## V_O + 2 H near the a-Al<sub>2</sub>O<sub>3</sub>/a-InGaZnO<sub>4</sub> interface, 1.6 Å into the amorphous InGaZnO4 from interface 2
DFT-r2SCAN results
remark: one site in one model; includes a wider rearrangement of the stack; a lower structure may be missing; not checked against measurements
binding energy (positive if bound) relative to 2 free H atoms (charge +2 before and after): 5.10 eV

## V_O + 2 H near the a-SiO<sub>2</sub>/a-InGaZnO<sub>4</sub> interface, 5.6 Å into the amorphous SiO2 from interface 1
DFT-HSE06 results
remark: one site in one model; not checked against measurements
binding energy (positive if bound) relative to 2 free H atoms (charge +2 before and after): 5.28 eV
binding energy (positive if bound) relative to 2 free H atoms (charge +1 before and after): 4.19 eV
binding energy (positive if bound) relative to 2 free H atoms (charge 0 before and after): 4.89 eV